Calculated properties

Q: What does PBEsol ΔSCF on HSE06 geometries give for an O atom (bonded to 3 Si at 1.76 to 1.86 Å; 3.6 Å from the defect's centre; 3.5 Å into the amorphous SiO2 from the interface) at an O vacancy (charge +2; 2.0 Å into the amorphous SiO2 from the interface) in a stack of SiO2 on 4H-SiC(11-20) (remark: atoms' shifts narrowly missed their lab check; one small model of the interface; atoms move off their sites; a final state kept from drawing electrons into an empty level)?
A: The core-level O 1s binding-energy shift (relative to the mean line inside the amorphous SiO2 without the defect) is 2.63 eV, the initial-state part of the O 1s shift (relative to the mean line inside the amorphous SiO2 without the defect) is 3.48 eV and the final-state (screening) part of the O 1s shift (relative to the mean line inside the amorphous SiO2 without the defect) is -0.85 eV.

Task: estimate the DFT (PBEsol) result for Cl diffusion along the symmetrical [11̄0] tilt boundary (Σ = 3, (112) boundary plane) in face-centred cubic Ir (remark: the same calculation in r2SCAN missed its lab check).
Answer: migration barrier of the pair of substitutional Cl and a vacancy on Ir sites (along [1-10]) 2.08 eV, migration barrier of the pair of substitutional Cl and a vacancy on Ir sites (along [11-1]) 2.23 eV, migration barrier of the Cl interstitial or interstitialcy (along [1-10]) 0.82 eV and migration barrier of the Cl interstitial or interstitialcy (along [11-1]) 3.24 eV